Calculated properties

Compound, Case, Method, Remark, ¹⁷O C_Q [MHz]
amorphous form of InGaZnO₄, "O atom (bonded to 1 In, 2 Ga and 1 Zn; 2.70 Å from the defect) at interstitial H (charge -1; as H on metal; nearest metals Ga at 1.6 Å, Zn at 1.8 Å, Ga at 2.9 Å, In at 3.0 Å and Ga at 3.2 Å)", LAK on r2SCAN geometries, such values missed their lab check; a learned potential made the glass; usually not the lowest form at this charge, -2.41